Calculated properties

| formula | space group | method | result |
|---|---|---|---|
| In2Mg3Sc3 | P4/mmm | r2SCAN+rVV10 | density 4.05 g/cm³; energy above competing phases 37 meV/atom; cohesive energy 3.22 eV/atom; states at Fermi level 0.51 per eV per atom |
| (1 0 1) Ga8IrZr2 surface | P4/mmm | r²SCAN | work function 4.14 eV |
| (3 3 1) cubic GaSb surface | - | DFT-LDA | surface energy 0.79 J/m2 |
| ScLa3O6 | Ia-3 | the study of doping limits (r2SCAN, against HSE06's band edges) | p-type doping limit above the valence-band top 0.75 eV; n-type doping limit below the conduction-band bottom -0.03 eV |
| Cu16Zn8SnGe7S32 | P-42m | r2SCANh | computed band gap 1.46 eV |
| Sc31InO64 | Cm | r²SCAN | energy of formation -3.09 eV/atom |
| CuPdCa3 | R3 | r²SCAN | density 3.66 g/cm³; energy above competing phases 19 meV/atom; cohesive energy 3.20 eV/atom; states at Fermi level 0.47 per eV per atom |
| (2 2 1) HgY surface | Pm-3m | r2SCAN+rVV10 | work function 3.45 eV |
| Pd13Al2 | P-1 | r²SCAN | net moment 0.00 μB/atom |
| (0 1 0) InAu6Mg3 surface | P2_1/m | r²SCAN | surface energy 0.80 J/m2 |
| (1 0 3) Ga2HgTe4 surface | I-42m | r2SCAN+rVV10 | surface energy 0.39 J/m2 |
| alpha-CuI2O6 | - | r2SCAN+U | net moment 0.00 μB/atom |